Calculated properties

At the PBEsol level, La3RuAl (Fmmm, #69) shows an energy of formation of -0.27 eV per atom.
According to MACE-MPA-0 (machine-learned potential), Ti3In5 (Cmmm, #65) has an energy of formation of -0.07 eV per atom.
At the DD-r²SCANH level, C7H5NO5 (P-1, #2) shows a theoretical smallest direct gap of 5.166 eV.
At the PET-OMat-S (machine-learned potential) level, VW2Se4Te2 (P3m1, #156) (remark: doubtful: it includes the strain energy of another functional's geometry) shows an energy of formation of -0.43 eV per atom.
At the r2SCAN level, MoNb2Si3Ge3 (C2, #5) shows a volume of 15.0 Å³ per atom.
According to PET-OMat-S (machine-learned potential), Ba6Pd5O15 (R32, #155) has a lowest optical phonon at the zone centre (negative if imaginary) of -126.8 cm⁻¹.
At the HSE06 level, rhombohedral UCdO4 (ε_biax = +3% in the (0001) plane) (remark: doubtful) shows a mean electron mass of 3.43 electron masses.
At the HSE06 level, TaRu2Al5 (I4/mmm, #139) (at a pressure of 6 GPa) shows a bulk modulus of 180 GPa.
At the r²SCAN+rVV10 level, NbMoTe4 (Amm2, #38) (uniaxial strain ∥ [100]: +1.6%) shows a longest distance from Nb to its first shell of neighbours of 2.793 Å and a mean transverse strain of -0.516 %.
According to HSE06+D3, B2S2O9 (C2, #5) (ε_biax = +0.5% in the (001) plane) has a longest distance from O to its first shell of neighbours of 1.511 Å and a strain normal to the (001) plane of -0.353 %.
According to optPBE-vdW, aluminum niobate (AlNbO4) (P2_12_12, #18) (ε_biax = -0.5% in the (100) plane) has a volume of 10.4 Å³ per atom.
At the HSE06 level, BiGaCl6 (R-3, #148) (using the BiAlCl6 cell parameters) shows an elastic constant C33 of 59.56 GPa, an elastic constant C44 of 27.29 GPa, a Poisson's ratio (Hill average) of 0.234, a longitudinal speed of sound in a polycrystal of 3.565 km/s, a transverse speed of sound in a polycrystal of 2.100 km/s and an elastic Debye temperature of 237.1 K.
As measured, unstrained ZnS (6H, P63mc) has a band gap of 3.84 eV. According to HSE06, 6H-zinc sulfide (P6_3mc, #186) (ε_biax = -1% in the (10-10) plane) has a theoretical band gap of 3.36 eV.
According to SCAN+rVV10, Hf6Zn4InPb (I4/mmm, #139) (ε_biax = +3% in the (001) plane) has a density of states within about 0.4 eV of the Fermi level of 0.726 states/eV per atom.
At the r2SCAN level, Cu4Ag2PdIn3Sn2 (Pm, #6) (uniaxial strain ∥ [001]: +2%) (remark: doubtful) shows an energy relative to the unstrained cell of 0.919 meV/atom.
According to MACE-MPA-0 (machine-learned potential), DyAgSe2 (R-3m, #166) has an energy of formation of -1.18 eV per atom.